Calculated properties

Within r²SCAN, a Zn atom (bonded to 4 O; to 5 O without the defect; 2.78 Å from the defect) at an O vacancy holding one H (charge -1; as H on metal; the missing O was bonded to 3 In and 1 Zn; nearest metals Zn at 1.7 Å, In at 1.9 Å, In at 2.7 Å, Zn at 3.1 Å and In at 3.2 Å) in amorphous InGaZnO_x (In/Ga/Zn molar ratio 5/1/6) (remark: such values missed their lab check; a learned potential made the glass; metals trap two of the electrons, and in HSE06 such forms are almost never as stable as charge +1) is found to have a quadrupole coupling C_Q of ⁶⁷Zn of 49.1 MHz and a field-gradient asymmetry η of 0.68. The reaction HF(g) → HF(surface, split or whole) on (0001) surface of α-quartz SiO2 with 9.7 F per nm², then 5.6 HF per nm² adsorbed (cell area 1.44 nm²) was studied in HSE06//r²SCAN+rVV10 (remark: not checked against measurements; a rebuilt layer, which a real surface needn't reach), where its mean reaction energy (from zero up to this coverage) equals -0.47 eV and its mean reaction energy (from 4.2 per nm² up to this coverage) equals -0.50 eV. Interstitial I in Pd (Fm-3m) (preferred site, I from HI with H2 evolution) was studied in PBEsol on rescaled r²SCAN geometries (remark: not checked against measurements; run without spin, though r2SCAN would give the crystal moments; the small cell strains the interstitial, raising its energy), where its solution energy (without zero-point energy) equals 4.56 eV and its solution energy (with zero-point energy from r2SCAN) equals 4.59 eV. Within RPBE//rev-vdW-DF2, Ni(CO)4 on Si-terminated NiSi2(111) with 7.8 Cl atoms per nm² preadsorbed (A = 1.15 nm²) (remark: the same calculation in rev-vdW-DF2 missed its lab check on clean surfaces) is found to have an adsorption energy (negative if bound) of 0.12 eV and a change in adsorption energy from the clean surface (positive if weaker) of -0.08 eV. the elementary step Ir(cyclo-CCHCHCHCH)(C2H4)2* → Ir(C2H4)2* + cyclo-CCHCHCHCH* on IrAl(110) (Al/Ir-terminated) was studied in harmonic transition-state theory on RPBE//rev-vdW-DF2 (remark: an adsorbate's ring lies on the surface, and has nearly left its metal), where its log10 of the forward rate constant in s⁻¹ (200 °C) equals 8.0, its log10 of the forward rate constant in s⁻¹ (300 °C) equals 9.0 and its log10 of the forward rate constant in s⁻¹ (400 °C) equals 9.8. the gas-phase dissociative ionization e⁻ + Ta(NtBu)(OH) → Ta(OH)⁺ + NtBu + 2 e⁻ was studied in CCSD(T)//ωB97X-D3(BJ) (remark: not checked against measurements; a large triples correction; a ground state's spin is unsure), where its thermochemical threshold energy at 0 K equals 13.20 eV. A complex of Cl replacing O and N replacing O in sapphire (Al2O3) (charge +1, spin 1/2, about C1 symmetry, nucleus: Al with 4 O at 1.75 to 2.13 Å, 1 N at 2.02 Å and 1 Cl at 2.15 Å, 2.02 Å from the atom with the most spin) was studied in DD-PBE0 on HSE06 geometries, where its quadrupole coupling eQVzz/h of ²⁷Al equals 8.00 MHz and its net spin on the atom (in its Voronoi cell) equals 0.008 electrons. Within harmonic transition-state theory on r²SCAN+rVV10//rev-vdW-DF2, the reaction CH* → C* + H* on Al/Co-terminated CoAl(110) (remark: the same calculation in rev-vdW-DF2 missed its lab check on barriers; the slab's lower magnetic state isn't used) is found to have a log10 of the backward rate constant in s⁻¹ (300 °C, per site at unit coverages) of 3.5. Within r²SCAN+rVV10, (0001)-oriented wurtzite Ga0.67Sc0.33N between shorted (110)-oriented tungsten electrodes (8 cation planes thick, ordered alloy with zigzag chains of the rarer cation, bcc W strained to fit the film, single domain, planes counted from the interface that the polarization points away from) (remark: not checked against measurements; an interface reacted) is found to have an out-of-plane polar cation-anion offset in cation plane 1 of 0.85 Å, an out-of-plane polar cation-anion offset in cation plane 2 of 0.59 Å, an out-of-plane polar cation-anion offset in cation plane 3 of 0.59 Å, an out-of-plane polar cation-anion offset in cation plane 4 of 0.60 Å, an out-of-plane polar cation-anion offset in cation plane 5 of 0.60 Å and an out-of-plane polar cation-anion offset in cation plane 6 of 0.60 Å. Within HISS, an As-vacancy defect near the interface of pseudomorphically strained In0.5Al0.5As on In0.5Ga0.5As(001) (In0.5Al0.5As side of interface 1, d = 5.1 Å, NN = 2 Al + 2 In) (remark: one site in one model; one charge is only metastable; the defect moves or rebonds away from this site; includes a wider rearrangement of the stack; not converged with the cell's size; the same calculation in HSE06 missed its lab check) is found to have a transition level above valence band of In0.5Ga0.5As (-2/-3) of 1.28 eV. solution-phase Si–Cl scission by NH3 (halogen-etched silicon model cluster Si(SiH3)3–Cl, water as solvent) (associative pathway, 3 additional explicit waters, etchant concentration 1 mol/L) was studied in LC-ωPBE-D3(BJ)/SMD//B3LYP-D4 (remark: this method missed its lab check; no saddle was found, so a constrained structure stands in for it), where its Gibbs energy of the second transition state relative to the separated reactants (Si-Cl breaks, 25 °C) equals 40.3 kJ/mol. An O atom (bonded to 4 Zn; 3.63 Å from the defect) at interstitial H (charge -1; as a hydroxyl; nearest metals Zn at 2.5 Å, Zn at 2.6 Å, Zn at 3.0 Å, Ga at 3.0 Å and Zn at 3.2 Å) in gallium zinc oxide (amorphous, 1 Ga per 1 Zn) was studied in HSE06 on r²SCAN geometries (remark: such values missed their lab check; a learned potential made the glass; metals trap two of the electrons), where its quadrupole coupling C_Q of ¹⁷O equals 1.98 MHz. An ordered monolayer of the carboxylic acid C7H6O2 (R-COOH → RCOO* + ½ H2, R = phenyl) on clean Rh(111) (grafting density 4.02 molecules/nm², 2 per simulation cell) was studied in r²SCAN+rVV10 on rev-vdW-DF2 geometries (remark: this kind of calculation missed its lab check; such changes were mostly too negative), where its change in work function on coating equals -1.62 eV. Within LAK on r²SCAN geometries, In-site-doped InSb (F-43m) with 2.3×10²⁰ Be atoms per cm³ (1.56% of that sublattice) (periodically repeated neutral impurity, at the pure host's r2SCAN+rVV10 lattice constants, SOC not included) (remark: the same calculation in HSE06 missed its lab check) is found to have a rise of the absorption edge (undoped host with as many holes in rigid bands) of 0.270 eV, an optical effective mass (undoped host with as many holes in rigid bands) of 0.371 m_e and a unscreened plasma energy (undoped host with as many holes in rigid bands) of 0.916 eV. Pt replacing Al in wurtzite AlN (P63mc) (charge +1, spin 1, about C3v symmetry, nucleus: Al with 4 N at 1.87 to 1.91 Å, 2.99 Å from the atom with the most spin, mean of 3 alike) was studied in HSE06 (remark: the isotropic part lacks core polarization), where its isotropic ²⁷Al hyperfine coupling a equals -4.17 MHz and its axial ²⁷Al hyperfine coupling b (A∥ = a + 2b) equals 0.41 MHz. A Ga atom (bonded to 4 O; 1.91 Å from the defect) at an O vacancy (charge +2; the missing O was bonded to 3 Ga; nearest metals Ga at 1.9 Å, Ga at 1.9 Å, Ga at 2.0 Å, Ga at 3.5 Å and Ga at 3.6 Å) in indium gallium oxide (amorphous, 1 In per 5 Ga) was studied in LAK on r²SCAN geometries (remark: such values missed their lab check; a learned potential made the glass), where its quadrupole coupling C_Q of ⁷¹Ga equals -17.6 MHz.